bare tungsten(110), reaction [C8H17S]* + MoCl5 → Cl* + [C8H17S]MoCl4* at a full inhibitor layer of 1-octanethiol (bound by OctSH → C8H17S* + ½ H2; 6.1 per nm²), less one molecule per cell,, 1.48 nm² cell; optB88-vdW//r2SCAN+rVV10 (remark: not checked against measurements); energy change of reaction from isolated reactants to adsorbed products -3.26 eV